First-principles data

AgTlGe2O6 (space group R-3) by DFT (PBEsol) (remark: doubtful) => hole effective mass (harmonic mean over directions) 2.311 m_0
monoclinic Ba2Sb2O5 (space group No. 14), +1% biaxial strain in the (001) plane by DFT (PBE) (remark: doubtful) => hole effective mass (harmonic mean over directions) 1.413 m_0